Computed values

We ran DFT (r2SCAN) on K diffusing by the vacancy mechanism in vanadium aluminum carbide (V₂AlC) (#194) (on Al's site, paired with a vacancy of Al) (remark: this method missed its lab check; diffusion in real samples may be far faster) and found that its diffusion activation energy at the equilibrium vacancy concentration, bulk Al reference is 3.27 eV.

We ran PBEsol on r²SCAN geometries on Be diffusing by the vacancy mechanism in titanium (Ti) (#194) (on Ti's site, paired with a vacancy of Ti) (remark: the same calculation in r2SCAN missed its lab check on differences between solutes) and found that its activation energy of diffusion with equilibrium vacancies is 3.19 eV and its activation energy for diffusion with a frozen-in vacancy concentration is 0.98 eV.

We ran PBEsol on r²SCAN geometries on Na diffusing by the vacancy mechanism in palladium silicide (Pd₂Si) (#189) (on Pd's site, paired with a vacancy of Pd, rich limits set by the pure elements or spontaneous vacancies, ignoring other compounds) (remark: the same calculation in r2SCAN missed its lab check; diffusion in real samples may be far faster) and found that its activation energy of diffusion with equilibrium vacancies, Pd-rich is 2.96 eV and its activation energy of diffusion with equilibrium vacancies, Si-rich is 1.81 eV.

We ran DFT (r2SCAN) on Fe diffusing by the vacancy mechanism in iridium monosilicide (IrSi) (#62) (on Ir's site, paired with a vacancy of Ir, axes b < a < c, rich limits set by the pure elements or spontaneous vacancies, ignoring other compounds) (remark: this method missed its lab check; an upper bound; diffusion in real samples may be far faster) and found that its activation energy of diffusion with equilibrium vacancies, Ir-rich is 4.78 eV and its activation energy of diffusion with equilibrium vacancies, Si-rich is 3.32 eV.

We ran optB86b-vdW on r²SCAN geometries on V(Al) migration in aluminum (Al) (#225) (self-diffusion) and found that its activation energy of diffusion with equilibrium vacancies is 1.09 eV.

When Ti diffusing by the vacancy mechanism in silver (Ag) (#225) (on Ag's site, paired with a vacancy of Ag) is calculated with PBEsol on r²SCAN geometries (remark: the same calculation in r2SCAN missed its lab check on differences between solutes), the activation energy of diffusion with equilibrium vacancies is 1.99 eV and the activation energy for diffusion with a frozen-in vacancy concentration is 1.00 eV.

When Y diffusing by the vacancy mechanism in molybdenum phosphide (MoP) (#187) (on Mo's site, paired with a vacancy of Mo, rich limits set by the pure elements or spontaneous vacancies, ignoring other compounds) is calculated with PBEsol on r²SCAN geometries (remark: the same calculation in r2SCAN missed its lab check; a structure wasn't relaxed in its final electronic state; diffusion in real samples may be far faster), the activation energy of diffusion with equilibrium vacancies, Mo-rich is 6.33 eV and the activation energy of diffusion with equilibrium vacancies, P-rich is 4.81 eV.

When In migration by the vacancy mechanism in Ni2Al3 (P-3m1) (starting from In on Ni's site and a vacancy of Ni, whose lowest pair has In moved to Al's site, rich limits set by the pure elements or spontaneous vacancies, ignoring other compounds) is calculated with RPBE on r²SCAN geometries (remark: the same calculation in r2SCAN missed its lab check; an upper bound; diffusion in real samples may be far faster), the activation energy of diffusion with equilibrium vacancies, Ni-rich is 3.33 eV and the activation energy of diffusion with equilibrium vacancies, Al-rich is 1.85 eV.

We ran DFT (r2SCAN) on V(Zr) migration in zirconium carbide (ZrC) (#225) (self-diffusion, rich limits set by the pure elements or spontaneous vacancies, ignoring other compounds) (remark: this method missed its lab check; a lower resting form isn't counted; diffusion in real samples may be far faster) and found that its activation energy of diffusion with equilibrium vacancies, Zr-rich is 11.95 eV and its activation energy of diffusion with equilibrium vacancies, C-rich is 10.81 eV.

When Hf diffusing by the vacancy mechanism in divanadium nitride (V₂N) (#162) (on V's site, paired with a vacancy of V, rich limits set by the pure elements or spontaneous vacancies, ignoring other compounds) is calculated with RPBE on r²SCAN geometries (remark: the same calculation in r2SCAN missed its lab check; diffusion in real samples may be far faster), the activation energy of diffusion with equilibrium vacancies, V-rich is 4.78 eV and the activation energy of diffusion with equilibrium vacancies, N-rich is 3.50 eV.

We ran PBEsol on r²SCAN geometries on Pd diffusing by the vacancy mechanism in tantalum carbide (TaC) (#225) (on C's site, paired with a vacancy of C, rich limits set by the pure elements or spontaneous vacancies, ignoring other compounds) (remark: the same calculation in r2SCAN missed its lab check; diffusion in real samples may be far faster) and found that its activation energy of diffusion with equilibrium vacancies, Ta-rich is 3.08 eV and its activation energy of diffusion with equilibrium vacancies, C-rich is 3.51 eV.

When Si diffusing by the vacancy mechanism in vanadium nitride (VN) (#187) (on N's site, paired with a vacancy of N, rich limits set by the pure elements or spontaneous vacancies, ignoring other compounds) is calculated with optB86b-vdW on r²SCAN geometries (remark: the same calculation in r2SCAN missed its lab check; a structure wasn't relaxed in its final electronic state; an upper bound; diffusion in real samples may be far faster), the activation energy of diffusion with equilibrium vacancies, V-rich is 4.22 eV and the activation energy of diffusion with equilibrium vacancies, N-rich is 6.96 eV.

We ran DFT (r2SCAN) on Nb diffusing by the vacancy mechanism in Ti₂AlN (#194) (on Al's site, paired with a vacancy of Al) (remark: this method missed its lab check; diffusion in real samples may be far faster) and found that its diffusion activation energy at the equilibrium vacancy concentration, bulk Al reference is 4.21 eV.

When Ir diffusing by the vacancy mechanism in Ru₂Al₃ (#139) (on Al's site, paired with a vacancy of Al, rich limits set by the pure elements or spontaneous vacancies, ignoring other compounds) is calculated with RPBE on r²SCAN geometries (remark: the same calculation in r2SCAN missed its lab check; an upper bound; diffusion in real samples may be far faster), the activation energy of diffusion with equilibrium vacancies, Ru-rich is 2.31 eV and the activation energy of diffusion with equilibrium vacancies, Al-rich is 3.44 eV.

When V migration by the vacancy mechanism in NiAl (Pm-3m) (on Ni's site, paired with a vacancy of Ni, rich limits set by the pure elements or spontaneous vacancies, ignoring other compounds) is calculated with optB86b-vdW on r²SCAN geometries (remark: the same calculation in r2SCAN missed its lab check; an upper bound; diffusion in real samples may be far faster), the activation energy of diffusion with equilibrium vacancies, Ni-rich is 3.53 eV and the activation energy of diffusion with equilibrium vacancies, Al-rich is 2.46 eV.

We ran DFT (r2SCAN) on Ru migration by the vacancy mechanism in HfC (Fm-3m) (on Hf's site, paired with a vacancy of Hf, rich limits set by the pure elements or spontaneous vacancies, ignoring other compounds) (remark: this method missed its lab check; a lower path may be missing; diffusion in real samples may be far faster) and found that its activation energy of diffusion with equilibrium vacancies, Hf-rich is 11.73 eV and its activation energy of diffusion with equilibrium vacancies, C-rich is 10.29 eV.

When Ir diffusing by the vacancy mechanism in rhodium aluminide (RhAl) (#221) (on Rh's site, paired with a vacancy of Rh, rich limits set by the pure elements or spontaneous vacancies, ignoring other compounds) is calculated with RPBE on r²SCAN geometries (remark: the same calculation in r2SCAN missed its lab check; diffusion in real samples may be far faster), the activation energy of diffusion with equilibrium vacancies, Rh-rich is 5.36 eV and the activation energy of diffusion with equilibrium vacancies, Al-rich is 3.77 eV.

When diffusion of the Os(Ti)-V(Ti) complex in Ti₂CN (#141) (an ordered alloy) is calculated with DFT (r2SCAN) (remark: this method missed its lab check; diffusion in real samples may be far faster), the diffusion activation energy at the equilibrium vacancy concentration, bulk Ti reference is 9.46 eV.

When Cd diffusing by the vacancy mechanism in titanium carbide (TiC) (#225) (on Ti's site, paired with a vacancy of Ti, rich limits set by the pure elements or spontaneous vacancies, ignoring other compounds) is calculated with PBEsol on r²SCAN geometries (remark: the same calculation in r2SCAN missed its lab check; a lower path may be missing; diffusion in real samples may be far faster), the activation energy of diffusion with equilibrium vacancies, Ti-rich is 6.83 eV and the activation energy of diffusion with equilibrium vacancies, C-rich is 6.16 eV.

We ran PBEsol on r²SCAN geometries on Zn diffusing by the vacancy mechanism in tungsten carbide (WC) (#187) (on C's site, paired with a vacancy of C, rich limits set by the pure elements or spontaneous vacancies, ignoring other compounds) (remark: the same calculation in r2SCAN missed its lab check; diffusion in real samples may be far faster) and found that its activation energy of diffusion with equilibrium vacancies, W-rich is 4.51 eV and its activation energy of diffusion with equilibrium vacancies, C-rich is 5.01 eV.

We ran DFT (r2SCAN) on Os diffusing by the vacancy mechanism in ditungsten carbide (W₂C) (#162) (on W's site, paired with a vacancy of W, rich limits set by the pure elements or spontaneous vacancies, ignoring other compounds) (remark: this method missed its lab check; diffusion in real samples may be far faster) and found that its activation energy of diffusion with equilibrium vacancies, W-rich is 3.90 eV and its activation energy of diffusion with equilibrium vacancies, C-rich is 3.86 eV.

When Ga migration by the vacancy mechanism in Ni3Si (Pm-3m) (on Ni's site, paired with a vacancy of Ni, rich limits set by the pure elements or spontaneous vacancies, ignoring other compounds) is calculated with PBEsol on r²SCAN geometries (remark: the same calculation in r2SCAN missed its lab check; an upper bound; diffusion in real samples may be far faster), the activation energy of diffusion with equilibrium vacancies, Ni-rich is 2.57 eV and the activation energy of diffusion with equilibrium vacancies, Si-rich is 1.87 eV.

We ran DFT (r2SCAN) on Zr migration by the vacancy mechanism in TaSi2 (P6222) (on Ta's site, paired with a vacancy of Ta, rich limits set by the pure elements or spontaneous vacancies, ignoring other compounds) (remark: this method missed its lab check; an upper bound; diffusion in real samples may be far faster) and found that its activation energy of diffusion with equilibrium vacancies, Ta-rich is 9.06 eV and its activation energy of diffusion with equilibrium vacancies, Si-rich is 7.68 eV.

When Cd migration by the vacancy mechanism in NbSi2 (P6222) (on Si's site, paired with a vacancy of Si, rich limits set by the pure elements or spontaneous vacancies, ignoring other compounds) is calculated with DFT (r2SCAN) (remark: this method missed its lab check; diffusion in real samples may be far faster), the activation energy of diffusion with equilibrium vacancies, Nb-rich is 2.35 eV and the activation energy of diffusion with equilibrium vacancies, Si-rich is 3.15 eV.

When Ga diffusing by the vacancy mechanism in molybdenum monocarbide (MoC) (#187) (on Mo's site, paired with a vacancy of Mo, rich limits set by the pure elements or spontaneous vacancies, ignoring other compounds) is calculated with RPBE on r²SCAN geometries (remark: the same calculation in r2SCAN missed its lab check; diffusion in real samples may be far faster), the activation energy of diffusion with equilibrium vacancies, Mo-rich is 7.73 eV and the activation energy of diffusion with equilibrium vacancies, C-rich is 7.36 eV.

When Cr migration by the vacancy mechanism in MoN (Pnma) (on Mo's site, paired with a vacancy of Mo, axes b < c < a, rich limits set by the pure elements or spontaneous vacancies, ignoring other compounds) is calculated with DFT (r2SCAN) (remark: this method missed its lab check; the perfect host can distort, which makes this less sure; diffusion in real samples may be far faster), the activation energy of diffusion with equilibrium vacancies, Mo-rich is 3.36 eV and the activation energy of diffusion with equilibrium vacancies, N-rich is 2.34 eV.

When Li diffusing by the vacancy mechanism in OsAl (#221) (on Al's site, paired with a vacancy of Al, rich limits set by the pure elements or spontaneous vacancies, ignoring other compounds) is calculated with PBEsol on r²SCAN geometries (remark: the same calculation in r2SCAN missed its lab check; a lower, disordered structure isn't counted; a lower path may be missing; diffusion in real samples may be far faster), the activation energy of diffusion with equilibrium vacancies, Os-rich is 5.30 eV and the activation energy of diffusion with equilibrium vacancies, Al-rich is 6.01 eV.

We ran DFT (r2SCAN) on Ta diffusing by the vacancy mechanism in dimolybdenum carbide (Mo₂C) (#60) (on Mo's site, paired with a vacancy of Mo, axes a < c < b, rich limits set by the pure elements or spontaneous vacancies, ignoring other compounds) (remark: this method missed its lab check; diffusion in real samples may be far faster) and found that its activation energy of diffusion with equilibrium vacancies, Mo-rich is 5.09 eV and its activation energy of diffusion with equilibrium vacancies, C-rich is 4.83 eV.

When Ir diffusing by the vacancy mechanism in tungsten (W) (#223) (on W's site, paired with a vacancy of W) is calculated with PBEsol on r²SCAN geometries (remark: the same calculation in r2SCAN missed its lab check on differences between solutes), the activation energy of diffusion with equilibrium vacancies is 6.85 eV and the activation energy for diffusion with a frozen-in vacancy concentration is 3.10 eV.

We ran optB86b-vdW on r²SCAN geometries on Pd migration by the vacancy mechanism in Ti3SiC2 (P63/mmc) (on Si's site, paired with a vacancy of Si) (remark: the same calculation in r2SCAN missed its lab check; diffusion in real samples may be far faster) and found that its diffusion activation energy at the equilibrium vacancy concentration, bulk Si reference is 3.04 eV.

When Co diffusing by the vacancy mechanism in gold (Au) (#225) (on Au's site, paired with a vacancy of Au) is calculated with optB86b-vdW on r²SCAN geometries (remark: the same calculation in r2SCAN missed its lab check on differences between solutes), the activation energy of diffusion with equilibrium vacancies is 1.37 eV and the activation energy for diffusion with a frozen-in vacancy concentration is 0.76 eV.

We ran PBEsol on r²SCAN geometries on Sn diffusing by the vacancy mechanism in titanium diboride (TiB₂) (#191) (on Ti's site, paired with a vacancy of Ti, rich limits set by the pure elements or spontaneous vacancies, ignoring other compounds) (remark: the same calculation in r2SCAN missed its lab check; may not be converged with the cell's size; an upper bound; diffusion in real samples may be far faster) and found that its activation energy of diffusion with equilibrium vacancies, Ti-rich is 10.94 eV and its activation energy of diffusion with equilibrium vacancies, B-rich is 7.55 eV.